ordered Hf₀.₅Zr₀.₅O₂, 2D form, ε_yy = +2%, other strain components zero, y in-plane and ⊥ shortest lattice vector by DFT-PBE -> electron affinity 3.27 eV